Calculations on an In atom (with a share of the trapped electrons; neighbours O at 2.10, 2.17 and 2.28 Å; nearest metal Ga at 2.66 Å; 1.72 Å from the defect) at an O vacancy with one H 3.6 Å away (charge -1; as H on metal; the missing O was bonded to 1 In, 2 Ga and 1 Zn; the metals nearest to the vacant site are Ga at 1.3 Å, In at 1.7 Å, Zn at 2.7 Å, Ga at 3.1 Å and Zn at 3.3 Å) in amorphous In-Ga-Zn oxide (In:Ga:Zn = 2:1:3) with HSE06 on r2SCAN geometries (remark: such values missed their lab check, which had only other elements; a learned potential made the glass; metals trap two of the electrons, and in HSE06 such forms are almost never as stable as charge +1; the sign means little, as η is near 1) yield a ¹¹⁵In quadrupolar coupling constant C_Q of -331 MHz and an asymmetry η_Q of the quadrupole coupling tensor of 0.93.
Calculations on an In atom (bonded to 6 O; to 5 O without the defect; 2.62 Å from the defect) at two interstitial H from a split H2 (charge 0; as one H on metal and a hydroxyl; the metals nearest to either H are In at 1.8 Å, In at 2.6 Å, In at 2.6 Å, In at 2.6 Å and In at 2.7 Å) in In-Ga-Zn oxide (amorphous, 4:1:1 metal atomic ratio) with LAK on r2SCAN geometries (remark: such values missed their lab check, which had only other elements; a learned potential made the glass) yield a ¹¹⁵In quadrupolar coupling constant C_Q of -159 MHz.
Calculations on an In atom (bonded to 5 O; 3.75 Å from the defect) at an O vacancy with one H 3.8 Å away (charge -1; as H on metal; the missing O was bonded to 3 In; the metals nearest to the vacant site are In at 1.8 Å, In at 1.9 Å, In at 2.2 Å, In at 3.5 Å and In at 3.5 Å) in In2O3 (amorphous) with HSE06 on r2SCAN geometries (remark: such values missed their lab check, which had only other elements; a learned potential made the glass; it may ionize in a larger cell; metals trap two of the electrons, and in HSE06 such forms are almost never as stable as charge +1) yield a ¹¹⁵In quadrupolar coupling constant C_Q of -399 MHz.
With DFT (r2SCAN), we obtain for an In atom (bonded to 5 O; 2.88 Å from the defect) at an O vacancy (charge +2; the missing O was bonded to 2 In and 1 Zn; nearest metals Zn at 2.2 Å, In at 2.3 Å, In at 2.9 Å, Ga at 3.0 Å and In at 3.6 Å) in amorphous In-Ga-Zn oxide (In:Ga:Zn = 10:1:1) (remark: such values missed their lab check, which had only other elements; a learned potential made the glass) a ¹¹⁵In quadrupolar coupling constant C_Q of 379 MHz and an asymmetry η_Q of the quadrupole coupling tensor of 0.45.